{"formula": "the reaction HCOOH* → HCO* + OH* on Rh(111) precovered with 1.9 acac per nm²", "case": "1.57 nm² cell, acac: acetylacetonate", "xc": "harmonic transition-state theory on optB88-vdW//rev-vdW-DF2", "remark": "the same calculation in rev-vdW-DF2 missed its lab check on clean surfaces' barriers", "log10 of the forward rate constant in s⁻¹ (200 °C)": 8.5, "log10 of the forward rate constant in s⁻¹ (300 °C)": 9.1, "log10 of the forward rate constant in s⁻¹ (400 °C)": 9.6, "log10 of the backward rate constant in s⁻¹ (300 °C, per site at unit coverages)": 9.1}
{"formula": "the reaction CF3C(O)2CHC(CF3)O* + O* → CF3C(O)2CC(CF3)O* + OH* on Ir(100)", "xc": "harmonic transition-state theory on RPBE//rev-vdW-DF2", "log10 of the forward rate constant in s⁻¹ (200 °C, per site at unit coverages)": 5.3, "log10 of the forward rate constant in s⁻¹ (300 °C, per site at unit coverages)": 6.7, "log10 of the forward rate constant in s⁻¹ (400 °C, per site at unit coverages)": 7.6, "log10 of the backward rate constant in s⁻¹ (300 °C, per site at unit coverages)": 4.4}